Calculations on a surface O atom (bonded to H and Si, and to Al of the adsorbate; 0.2 Å above the adsorbate-free surface's top heavy atom) beside intact adsorbed Al(tBu)3 on silanol-terminated SiO2 (α-cristobalite, (101) face) with 4.9 single ≡Si–OH sites per nm² (surface concentration Γ = 0.61 nm⁻²) with PBEsol ΔSCF on r2SCAN+rVV10 geometries (remark: its lab check passed, but had no case like this) yield a core-level O 1s binding energy (from the vacuum level of the adsorbate-free surface, calibrated to one measured line) of 539.16 eV and a core-level O 1s binding-energy shift (relative to the substrate's own line) of 1.22 eV. Calculations on an O atom (in C2H5O; bonded to C, and to Hf of the surface; accepting an H bond from O) of reacted EtOH (split into C2H5O (on Hf) and H (on O)) on bare amorphous HfO2 (coverage 0.84 per nm²) with HSE06 ΔSCF on r2SCAN+rVV10 geometries (remark: its lab check passed, but had no case like this; one small patch, and a learned potential made the glass; other products may be lower) yield a core-level O 1s binding energy (from the vacuum level of the adsorbate-free surface, calibrated to one measured line) of 536.36 eV and a core-level O 1s binding-energy shift (relative to the substrate's own line) of 0.74 eV. Calculations on a surface O atom (bonded to H and Al, and to Nb of the adsorbate; donating an H bond to O; 0.8 Å above the adsorbate-free surface's top heavy atom) beside intact adsorbed NbCl5 on hydroxylated α-Al2O3(0001) termination with 15.3 μ-OH/nm² (surface concentration Γ = 0.73 nm⁻²) with r2SCAN ΔSCF on r2SCAN+rVV10 geometries (remark: its lab check passed, but had no case like this; a bond of the surface opens) yield a core-level O 1s binding energy (from the vacuum level of the adsorbate-free surface, calibrated to one measured line) of 535.75 eV, a core-level O 1s binding-energy shift (relative to the substrate's own line) of 1.51 eV, an initial-state part of the O 1s shift (relative to the substrate's own line) of 2.00 eV and a final-state (screening) part of the O 1s shift (relative to the substrate's own line) of -0.49 eV.